Simulation summary

compound & symmetry & theory & result \\
\hline
MoSnIn$_{30}$O$_{32}$ & No. 99 & DFT (r2SCAN) & largest site-resolved magnetic moment 1.71 μB; net magnetization 0.00 T; abs(P(E$_F$)) 0.00 %; energy gain of the FM state over the most stable alternative spin configuration -7 meV per magnetic atom \\
SrLi$_2$O$_2$ & No. 164 & hybrid DFT (HSE06) & theoretical minimum vertical gap between the valence and conduction bands 5.93 eV \\